Calculated properties

Formula	Space group	Method	Result
LaBiTe3	R3m	HSE06	theoretical band gap 1.36 eV
TlAgI2	I4/mcm	r2SCAN	energy of formation -0.54 eV/atom
cubic perovskite CsCaF3	Pm-3m	r2SCAN	energy of formation -3.75 eV/atom
CaRh2Si2	I4/mmm	r2SCAN	volume 16.6 Å³/atom